First-principles data

SrNi2As2 (I4/mmm) by PBE → mean atomic volume 18.4 Å^3/atom